According to DFT (PBEsol), Au7Ni2 (P-31m, No. 162) (uniaxial strain ∥ [1-100]: -1.5%) has a volume of 15.6 Å³/atom.
According to DFT (PBEsol), LaCo12B6 (R-3m, No. 166) has a volume of 9.7 Å³/atom.
At the TASK level, CaTl2Po4 (I4/mmm) shows a density of states within about 0.2 eV of the Fermi level of 0.462 states/eV per atom.
At the r2SCAN+D3(BJ) level, Ge3Si3C4 (Imm2) (+0.75% shear strain between [010] and [100]) shows a density of states within about 0.2 eV of the Fermi level of 0.115 states/eV per atom.
According to DFT (r2SCAN), In4AlP3As2 (Imm2, No. 44) has an energy of formation of -0.44 eV/atom.
According to hybrid DFT (HSE06), In4CuO7 (C2/m, No. 12) (cell parameters taken from Y4CuO7) has a density of states within about 0.4 eV of the Fermi level of 0.056 states/eV per atom.
According to HSEsol, Cu2ZnSi2 (C2/m, No. 12) has a density of states within about 0.2 eV of the Fermi level of 0.224 states/eV per atom.
At the DFT (LDA) level, Nb3Ru5Ir4 (Pmmm) (on the lattice of Nb3Ru5Co4) shows a density of states within about 0.4 eV of the Fermi level of 0.728 states/eV per atom.